Computed values

[LAK on r2SCAN geometries] non-crystalline In-Zn oxide of metal composition In:Zn = 2:1, O atom (bonded to 2 In and 2 Zn; 3.63 Å from the defect) at an O vacancy holding two H (charge +2; as one H on metal and a hydroxyl; the missing O was bonded to 4 In; nearest metals In at 1.9 Å, In at 2.4 Å, In at 2.5 Å, In at 2.9 Å and Zn at 3.5 Å) (remark: such values missed their lab check; a learned potential made the glass): ¹⁷O quadrupole coupling C_Q (eQV_zz/h) = -1.34 MHz